Calculated properties

| Compound | System | Theory | Remark | Result |
|---|---|---|---|---|
| saddle-point configuration for an inward N hop at the Rh(110) surface | between the most favorable on-surface site and the most favorable site in the first 2.15 Å below the surface, 1.6 N atoms/nm² | rev-vdW-DF2 | - | Δz of N from the topmost clean-surface atoms (positive outward) -0.37 Å; nearest-neighbor N–Rh distance 1.82 Å; q$_{Bader}$(N) -0.70 e |
| N in place of one Si atom 0.3 Å below the Si-terminated C49-TiSi2(021) surface | axes a < c < b, N relaxes off the site | rev-vdW-DF2 | the real surface would probably be partly covered by its own adatoms | Δz of N from the topmost clean-surface atoms (positive outward) 0.00 Å; N off-centering distance 1.94 Å; nearest-neighbor N–Si distance 1.75 Å; nearest-neighbor N–Ti distance 1.99 Å; q$_{Bader}$(N) -1.65 e; max. host atom displacement 0.24 Å |
| subsurface interstitial N under the Pt(111) surface | the most weakly bound atom of an adsorbed layer of 4.2 N atoms/nm² (2 per cell), with the others left on the surface, most stable site up to 2.15 Å deep | rev-vdW-DF2 | - | Δz of N from the topmost clean-surface atoms (positive outward) -0.33 Å; nearest-neighbor N–Pt distance 1.92 Å; distance from N to its nearest N neighbor in the adlayer 4.52 Å; q$_{Bader}$(N) -0.64 e |
| subsurface N_i in CuAl$_{2}$(001) (θ phase, Al termination) | weakest-bound of 4 N_ads per cell (5.5 nm⁻²) taken to its lowest-energy N_sub site ≤ 2.15 Å deep, the rest remaining N_ads | rev-vdW-DF2 | a whole plane shifted sideways, so it may depend on the slab's size | Δz of N from the topmost clean-surface atoms (positive outward) -1.46 Å; nearest-neighbor N–Al distance 1.88 Å; distance from N to its nearest N neighbor in the adlayer 2.95 Å; q$_{Bader}$(N) -2.36 e |
| N_Zr in ZrSi$_{2}$(021) (Si-terminated, site depth 4.3 Å) | axes c < a < b, N relaxes off the site | rev-vdW-DF2 | - | Δz of N from the topmost clean-surface atoms (positive outward) -2.90 Å; N off-centering distance 1.81 Å; nearest-neighbor N–Si distance 1.81 Å; nearest-neighbor N–Zr distance 2.20 Å; q$_{Bader}$(N) -2.15 e; max. host atom displacement 0.40 Å |
| N at a subsurface interstitial site of the Al/Ni-terminated NiAl(110) surface | 1.4 N nm⁻², minimum-energy site for 2.15 Å ≤ depth ≤ 4.3 Å | rev-vdW-DF2 | - | Δz of N from the topmost clean-surface atoms (positive outward) -4.17 Å; nearest-neighbor N–Ni distance 1.87 Å; nearest-neighbor N–Al distance 1.98 Å; q$_{Bader}$(N) -2.13 e |
| N substituting for one Rh atom at a depth of 2.3 Å in Al/Rh-terminated RhAl(110) | N does not stay on-site when relaxed | rev-vdW-DF2 | metastable, as the impurity lies lower away from the site | Δz of N from the topmost clean-surface atoms (positive outward) -3.01 Å; N off-centering distance 1.12 Å; nearest-neighbor N–Al distance 1.97 Å; nearest-neighbor N–Rh distance 2.10 Å; q$_{Bader}$(N) -2.04 e; max. host atom displacement 0.26 Å |
| subsurface interstitial N under the Al/Ir-terminated IrAl(110) surface | 2.0 N atoms/nm², most stable site 2.15 to 4.3 Å deep | rev-vdW-DF2 | a whole plane shifted sideways, so it may depend on the slab's size | Δz of N from the topmost clean-surface atoms (positive outward) -2.96 Å; nearest-neighbor N–Al distance 1.89 Å; nearest-neighbor N–Ir distance 1.99 Å; q$_{Bader}$(N) -1.72 e |